Computed values

Calculations on gaseous In(SH) (name: (sulfanyl)indium) with binary-encounter-Bethe (BEB) theory on G0W0 levels//ωB97X-D3(BJ) (remark: not checked against measurements) yield an electron-impact ionization rate coefficient (Maxwellian electrons, kT = 2 eV) of 7.3e-16 m³/s, an electron-impact ionization rate coefficient (Maxwellian electrons, kT = 3 eV) of 4.4e-15 m³/s, an electron-impact ionization rate coefficient (Maxwellian electrons, kT = 5 eV) of 2.1e-14 m³/s and an electron-impact ionization rate coefficient (Maxwellian electrons, kT = 10 eV) of 8.6e-14 m³/s.

Calculations on a Rh-for-Hf substitution in m-hafnia (charge +1, spin 1, about C1 symmetry, nucleus: O with 1 Rh at 1.90 Å and 2 Hf at 2.12 Å, 1.9 Å from the atom with the most spin) with HSE yield a principal ¹⁷O hyperfine value (smallest in size) of 2.10 MHz, a principal ¹⁷O hyperfine value (middle in size) of 5.44 MHz, a principal ¹⁷O hyperfine value (largest in size) of -27.7 MHz and a core-polarization part of the isotropic ¹⁷O hyperfine coupling of 6.67 MHz.

With r²SCAN ΔSCF on r²SCAN+rVV10 geometries, we obtain for a Cl atom (bonded to Si of the surface) of reacted WCl6 (split into Cl5W (on Co and Si) and Cl (on Si)) on CoSi2(111) (bare, Si-Co-Si termination) (0.91 nm⁻² coverage) (remark: not checked against measurements; other products may be lower) a core-level Cl 2p3/2 binding-energy shift (relative to Cl bonded to W in gaseous WCl6, after adding the adsorbate-free surface's work function) of -2.12 eV, an initial-state part of the Cl 2p3/2 shift (relative to Cl bonded to W in gaseous WCl6, after adding the adsorbate-free surface's work function) of -0.33 eV and a final-state (screening) part of the Cl 2p3/2 shift (relative to Cl bonded to W in gaseous WCl6, after adding the adsorbate-free surface's work function) of -1.79 eV.

With PBEsol ΔSCF on r²SCAN geometries, we obtain for the C–N complex (C_{Si}–N_{C}) in 4H-silicon carbide (4H polytype, charge -1, on the Si site with 4 C at 1.88 to 1.89 Å and the C site with 4 Si at 1.88 to 1.90 Å, atom: C with 3 C at 1.61 to 1.62 Å, part of the defect) (remark: such values missed their lab check) a core-level C 1s binding-energy shift (relative to the mean over C's sites in the perfect crystal) of 0.83 eV.

With GGA-PBEsol, we obtain for the band of the rock of CH2 bonded to C and two Ru (the 3rd highest in wavenumber of 3 such; one mode per cell) at the reacting site after the step Et* → CH2=CH2* + H* (earlier: Et is adsorbed alone) on bare Ru(0001) surface (supercell cross-section 1.0 nm²) (remark: such values missed their lab check in r2SCAN+rVV10; the product may have lower forms) a harmonic wavenumber of 672 cm-1.

With transition-state theory with Eckart tunneling on PBE0-D3(BJ)//ωB97X-D3(BJ), we obtain for the gas-phase oxidative addition of PH3 to PtCl2(CO)2 to form PtH(PH2)Cl2(CO)2 (remark: the same calculation in ωB97M-V missed its lab check on rates; may be far slower at low pressure) a log10 of the rate constant in cm³ molecule⁻¹ s⁻¹ (100 °C, high-pressure limit) of -31.9, a log10 of the rate constant in cm³ molecule⁻¹ s⁻¹ (200 °C, high-pressure limit) of -27.9, a log10 of the rate constant in cm³ molecule⁻¹ s⁻¹ (300 °C, high-pressure limit) of -25.3 and a log10 of the rate constant in cm³ molecule⁻¹ s⁻¹ (400 °C, high-pressure limit) of -23.5.

Calculations on a Ga atom (with a share of the trapped electrons; neighbours O at 1.90, 1.90 and 1.91 Å; nearest metal In at 2.76 Å; 1.7 Å from the defect) at an O vacancy holding one H (charge -1; as H on metal; the missing O was bonded to 1 In and 2 Ga; nearest metals Ga at 1.7 Å, Ga at 1.9 Å, In at 1.9 Å, In at 3.2 Å and In at 3.3 Å) in amorphous oxide of In and Ga in the atomic ratio 2:1 with HSE06 on r²SCAN geometries (remark: such values missed their lab check; a learned potential made the glass; it may ionize in a larger cell; metals trap two of the electrons, and in HSE06 such forms are almost never as stable as charge +1) yield a quadrupole coupling C_Q of ⁷¹Ga of 16.6 MHz and a field-gradient asymmetry η of 0.74.

With r²SCAN ΔSCF on r²SCAN+rVV10 geometries, we obtain for a C atom (bonded to H and 2 C; C-C 1.38 to 1.43 Å) of intact adsorbed Ru(EtCp)2 on pristine Si0.5Ge0.5(100) with buckled dimers in a p(2×2) arrangement (0.82 nm⁻² coverage) (remark: not checked against measurements; one random arrangement of the alloy; partly dissociated, with a bond stretched by over 18%; less sure, as electrons probably drifted into a level that the hole pulls down) a core-level C 1s binding-energy shift (relative to C bonded to H, 2 C and Ru in gaseous Ru(EtCp)2, 1.43, 1.43 and 2.18 Å from its heavy neighbours) of -0.79 eV and a final-state (screening) part of the C 1s shift (relative to C bonded to H, 2 C and Ru in gaseous Ru(EtCp)2, 1.43, 1.43 and 2.18 Å from its heavy neighbours) of -1.87 eV.